Simulation summary

C6H13O3PSe in Cc
functional: r²SCAN+rVV10
energy above hull (E_hull): 116 meV/atom
cohesive energy: 4.26 eV per atom
ρ: 1.72 g cm⁻³

TlAg2PO4 in I222
functional: r²SCAN shifted to the HSE06 gap
refractive index at 589 nm for light polarized along a: 2.22
index of refraction along b at a wavelength of 589 nm: 2.08
n_c(589 nm): 2.12

Sr2Ir5B4 in Fmmm
functional: DFT (r2SCAN)
DOS at E_F with SOC: 0.38 per eV per atom

marcasite-type nickel diarsenide
functional: DFT (r2SCAN)
second-order elastic constant C11: 182 GPa
second-order elastic constant C12: 64.1 GPa
second-order elastic constant C13: 119 GPa
second-order elastic constant C22: 274 GPa
second-order elastic constant C23: 57.1 GPa
second-order elastic constant C33: 186 GPa

Ca3Al2As4 in Pnnm
functional: hybrid DFT (HSE06)
calculated energy gap: 1.46 eV

ordered W₀.₂₅Mo₀.₇₅Te₀.₅Se₀.₅S in P3m1
functional: r²SCAN+rVV10
absorptive part of the interband relative permittivity at 0.5 eV: 0.03
absorptive part of the interband relative permittivity at 0.75 eV: 0.09
absorptive part of the interband relative permittivity at 1 eV: 1.4
absorptive part of the interband relative permittivity at 1.25 eV: 3.1
absorptive part of the interband relative permittivity at 1.5 eV: 4.4
absorptive part of the interband relative permittivity at 2 eV: 8.6

LaAu9Bi2 in R-3m
functional: DFT (r2SCAN)
CIE L*: 78
a* (CIELAB colour): 3
b* coordinate in CIELAB colour space: -1
chroma (C*_ab): 3

B1 Pt6 in C2/c
functional: DFT (r2SCAN)
absorption cross section per particle volume (C_abs/V) for a small sphere immersed in water, 400 to 700 nm: 19 μm²/μm³
absorption cross section per particle volume (C_abs/V) for a small sphere immersed in water, 700 to 1350 nm: 3.1 μm²/μm³